First-principles data

Calculations on orthorhombic HfO₆Pb₂Ti [Pmm2, orthorhombic] with SevenNet-0 (machine-learned potential) yield a frequency of the lowest Γ-point optical mode (negative values denote imaginary frequencies) of -40.72 cm⁻¹.
Calculations on rhombohedral CoIr [R3̄m, rhombohedral] (-2.25% (0001) biaxial strain) with GGA-PBE (remark: not the ground state) yield a volume of 12.5 Å^3/atom.
With PET-OMat-S (machine-learned potential), we obtain for rhombohedral Al₂C₃Zr₅ [R3̄m, rhombohedral] a c44 of 86.94 GPa.
Calculations on gamma′-Co₄N (+0.8% axial strain in the [111] direction) with GGA-PBEsol yield a volume of 9.9 Å^3/atom.
With r²SCAN, we obtain for orthorhombic GePd₂Si [Pmn2₁, orthorhombic] (-0.75% (001) biaxial strain) a density of states within about 0.2 eV of the Fermi energy of 0.242 states/eV per atom, an E_strained − E_unstrained of 1.152 meV per atom and a mean biaxial stress (tension positive) of -1.530 GPa.
With r²SCAN, we obtain for orthorhombic Hg₃Mg₂SeTe₄ [Imm2, orthorhombic] a calculated minimum direct band gap of 0.506 eV.
Calculations on InGa4P2Sb3 [R3m] (+1.5% biaxial strain in the (0001) plane, other dimensions held) with GGA-PBEsol yield a density of states within about 0.2 eV of the Fermi energy of 0.036 states/eV per atom, an E_strained − E_unstrained of 4.799 meV per atom and a mean biaxial stress (tension positive) of 2.007 GPa.
Calculations on tetragonal ILiO₄ [I4₁/a, tetragonal] with r²SCAN yield a CBM effective mass of 0.52 m_0.
With GGA-PBE, we obtain for tetragonal O₈TiZr₃ [P4̄m2, tetragonal] a D_calc of 5.549 g/cm³, a mean nearest-neighbour distance of 2.033 Å, a unit cell dimension a of 3.570 Å, a lattice parameter c of 10.55 Å and a ⟨dNN⟩ (Ti site, 4-fold coordination) of 1.990 Å.
With GGA-PBEsol, we obtain for orthorhombic As₃N₅ [Imm2, orthorhombic] (-1.2% (100) biaxial strain) a volume of 11.1 Å^3/atom.
With HSE, we obtain for a two-dimensional (2D) nanosheet of HfS₂Se₂Sn (remark: doubtful: the step to a band edge, which was taken from another method's bands, may not hold here) a calculated VBM–CBM gap of 0.16 eV.
Calculations on monoclinic HfO₄W [P2₁/c, monoclinic] (+0.5% axial strain in the [010] direction) with GGA-PBE yield a volume of 12.2 Å^3/atom.
Calculations on tetragonal Mn₂Na₄O₅Rb₂ [P4₂/mnm, tetragonal] with PBE+U yield a volume of 18.0 Å^3/atom.
With GGA-PBE, we obtain for monoclinic AsO₈TaY₂ [Cm, monoclinic] a D_calc of 6.247 g/cm³, a mean nearest-neighbour distance of 1.950 Å, a unit cell dimension a of 14.77 Å, a unit-cell parameter b of 3.807 Å, a lattice parameter c of 5.321 Å and a ∠(a, c) of the conventional cell of 93.56 °.
With GGA-PBEsol, we obtain for Al5PAs4 [I-4m2] (on the lattice of Ga5PAs4) a calculated minimum direct band gap of 1.536 eV.
With PBE+U, we obtain for Na2Li2V5O12 [P-3] a ΔEf of -2.38 eV atom⁻¹.